Computed values

At the r2SCAN+rVV10 level, P-4m2 AlGaAs2(100) [zincblende (110)] on I-42d CdSnP2(110) shows a work of separation of 1.83 J/m², a shortest distance across of 2.34 Å and an interface dipole of -0.0283 eV. At the r2SCAN+rVV10 with HSE06 band edges level, TlBiS2 (10-14) (R-3m) deposited on Mg2NF (001) (I41/amd) shows a valence offset (film less substrate) of 1.24 eV and a conduction offset (film less substrate) of -2.04 eV. At the r2SCAN+rVV10 with HSE06 band edges level, the 2D heterostructure HfSSe/MoTeS shows an electron barrier from the lower sheet into the upper of -0.0489 eV. At the HSE06 with r2SCAN's spin-orbit shift level, the 2D heterostructure YOI/ZrNBr shows a calculated lower sheet's gap of 2.58 eV and a calculated upper sheet's gap of 4.44 eV. At the r2SCAN+rVV10 level, C (0001) (P63/mmc)/Cu2SiS3 (010) (Cc) (remark: this method failed a lab check: work of separation) shows a work of separation of 0.270 J/m². According to r2SCAN+rVV10, P63/mmc AuSn(10-11) on Cmc21 Ag2GeS3(100) has a shortest distance across of 2.45 Å and an interface dipole of -0.360 eV. According to r2SCAN+rVV10 with HSE06 band edges, Cs2HgO2 (001) (I4/mmm) deposited on InAs (100) (F-43m) has a valence offset (film less substrate) of -2.12 eV and a conduction offset (film less substrate) of 0.993 eV. At the r2SCAN+rVV10 with HSE06 band edges level, BaTe (100) (Fm-3m) deposited on Ca3BiN (100) (Pm-3m) shows a valence offset (film less substrate) of -2.21 eV and a conduction offset (film less substrate) of -0.872 eV.